DFT results

With DFT (r2SCAN), we obtain for Co3Ni8 [C2/m] a mean atoms-in-molecules (AIM) basin volume for Co of 10.3 Å³ and a mean atoms-in-molecules (AIM) basin volume for Ni of 10.7 Å³. Calculations on Pd8GaSb2 [Immm, No. 71] with DFT (r2SCAN) yield a mean atoms-in-molecules (AIM) basin volume for Pd of 16.7 Å³, a mean atoms-in-molecules (AIM) basin volume for Ga of 12.2 Å³ and a mean atoms-in-molecules (AIM) basin volume for Sb of 17.1 Å³. Calculations on CoTeSe [P3m1, No. 156] with r2SCAN+rVV10 yield a mean atoms-in-molecules (AIM) basin volume for Co of 11.1 Å³, a mean atoms-in-molecules (AIM) basin volume for Te of 26.3 Å³ and a mean atoms-in-molecules (AIM) basin volume for Se of 22.8 Å³. Calculations on LaCu2Ga2 [I4/mmm, No. 139] with DFT (r2SCAN) yield a mean atoms-in-molecules (AIM) basin volume for La of 21.9 Å³, a mean atoms-in-molecules (AIM) basin volume for Cu of 17.2 Å³ and a mean atoms-in-molecules (AIM) basin volume for Ga of 17.8 Å³. With DFT (r2SCAN), we obtain for WFe2Ni [I-4m2, No. 119] a mean atoms-in-molecules (AIM) basin volume for W of 14.6 Å³, a mean atoms-in-molecules (AIM) basin volume for Fe of 11.1 Å³ and a mean atoms-in-molecules (AIM) basin volume for Ni of 11.7 Å³. With DFT (r2SCAN), we obtain for Hf2Pt9Al [P4/mmm, No. 123] a mean atoms-in-molecules (AIM) basin volume for Hf of 11.2 Å³, a mean atoms-in-molecules (AIM) basin volume for Pt of 17.7 Å³ and a mean atoms-in-molecules (AIM) basin volume for Al of 5.7 Å³. Calculations on C10H10O5Pb [P-1, No. 2] with r2SCAN+rVV10 yield a mean atoms-in-molecules (AIM) basin volume for Pb of 21.7 Å³, a mean atoms-in-molecules (AIM) basin volume for H of 5.5 Å³, a mean atoms-in-molecules (AIM) basin volume for C of 8.9 Å³ and a mean atoms-in-molecules (AIM) basin volume for O of 16.0 Å³. Calculations on C16H8F2N2O2 [P2_1/c, No. 14] with r2SCAN+rVV10 yield a mean atoms-in-molecules (AIM) basin volume for C of 9.3 Å³, a mean atoms-in-molecules (AIM) basin volume for H of 5.2 Å³, a mean atoms-in-molecules (AIM) basin volume for O of 17.3 Å³, a mean atoms-in-molecules (AIM) basin volume for N of 13.9 Å³ and a mean atoms-in-molecules (AIM) basin volume for F of 16.1 Å³.